Simulation summary

Formula	Functional	Remark	Result
Ir(100) (Fm-3m)/AlInAs2(001) (P-4m2) [zincblende (100)] interface	r²SCAN+rVV10	-	shortest interfacial contact distance 2.42 angstrom; interface dipole potential 1.83 eV
Ag(111) (Fm-3m) on top of BiCuS2(001) (Pnma), coincidence cell 3	r²SCAN+rVV10 with HSE06 band edges	this method failed a lab check: a barrier's change between two metals on one substrate	Schottky barrier Φn -0.206 eV; Schottky barrier Φp 1.41 eV